1. ordered HgS0.5Se0.25Te0.25 [Cm, No. 8], with the lattice vectors of Pb4S2SeTe: PET-OMAD-S (machine-learned potential) (remark: without LO-TO splitting) highest Γ-point phonon frequency 274 1/cm
2. ordered CdS0.5Se0.25Te0.25 [Amm2, No. 38]: r²SCAN formation energy -0.7 eV atom⁻¹
3. HfHgSe2 [R-3m, No. 166]: PET-OMAD-S (machine-learned potential) formation energy -0.9 eV atom⁻¹
4. ordered Rb2.5Na0.5CO3F [Pm, No. 6]: r²SCAN V/N 18 Å^3/atom